Computed values

Crystal, Case, Theory, Remark, Result
"B–Pd pair (neutral atoms, isolated)", "zero of energy at infinitely separated atoms, lowest electronic state obtained", scalar-relativistic ωB97M-V, not checked against measurements, interatomic potential at 1.5 Å -2.034 eV
isolated neutral Ar–Ar atom pair, "zero of energy at infinitely separated atoms, lowest electronic state obtained", scalar-relativistic r²SCAN, this method missed its lab check on noble gases' repulsion below 80 eV, interatomic potential at 1.6 Å 15.48 eV; interatomic potential at 1.8 Å 8.481 eV; interatomic potential at 2 Å 4.469 eV; interatomic potential at 2.2 Å 2.277 eV; interatomic potential at 2.4 Å 1.122 eV; interatomic potential at 2.6 Å 0.532 eV